First-principles data

Calculations on an O atom (bonded to 2 In, 1 Ga and 1 Zn; 2.60 Å from the defect) at an O vacancy (charge +2; the missing O was bonded to 2 In and 2 Zn; nearest metals In at 2.4 Å, Zn at 2.4 Å, Zn at 2.5 Å, In at 2.7 Å and Ga at 3.4 Å) in reduced-density amorphous InGaZnO4 (ρ = 5.24 g cm⁻³) with LAK on r2SCAN geometries (remark: such values missed their lab check; a learned potential made the glass) yield a C_Q(¹⁷O) of -1.78 MHz.